DFT results

Q: What does r²SCAN+rVV10 give for ScBr₃Cl₂ (C2/m, No. 12) (remark: without LO-TO splitting)?
A: The maximum zone-center phonon frequency (no LO-TO splitting) is 323 cm-1.